Calculated properties

With rev-vdW-DF2, we obtain for the band of the Ru-C stretch of CH3 bonded to Ru (one mode per cell) at the reacting site after the step Pt(MeCp)Me3 → Pt(MeCp)Me2* + Me* on (2×2)-O/Ru(0001), 0.25 ML in hcp hollow sites (slab model with a cell area of 1.0 nm²) (remark: such values missed their lab check in r2SCAN+rVV10; the product may have lower forms) a band position (harmonic approximation) of 460 1/cm.